Simulation summary

The O atom (of those within 4 Å) whose 1s level changes most at interstitial H (charge -1) in amorphous InGaZnO4 of low density (4.75 g/cm³) was studied in HSE06 ΔSCF on r2SCAN geometries (remark: not checked against measurements; a learned potential made the glass; without the cell's charged background, about 0.2 eV higher per unit of positive charge; some sites aren't minima in HSE06; some sites include a lasting rearrangement of the glass; most sites probably have a lower form), where its avg. ΔBE(O 1s) (32 sites, vs. mean O BE of the defect-free film) equals -0.45 eV, its lowest of 32 site-resolved oxygen 1s binding-energy shifts, with the oxygen mean in the defect-free film taken as zero equals -1.35 eV, its highest O 1s core-level shift among 32 sites, relative to the mean O 1s binding energy of the defect-free film equals 0.71 eV, its average O 1s binding energy of the 3 sites bonded to 2 Ga and 1 Zn minus the average for O in the defect-free film equals 0.06 eV, its average O 1s binding energy of the 3 sites bonded to 2 In and 1 Ga minus the average for O in the defect-free film equals -0.53 eV and its average O 1s binding energy of the 3 sites bonded to 2 In and 2 Ga minus the average for O in the defect-free film equals 0.18 eV.